- amorphous InGaZnO4 (a-InGaZnO4), O atom (bonded to 1 In, 1 Ga and 2 Zn at 1.97 to 2.12 Å), pristine, quenched model 7: HSE06 on r²SCAN geometries (remark: such values missed their lab check; a learned potential made the glass) ¹⁷O quadrupolar coupling constant C_Q 3.22 MHz